DFT results

MgCdGe2As4 (space group #82), under 1 GPa; DFT-HSE06; calculated direct band gap 1.129 eV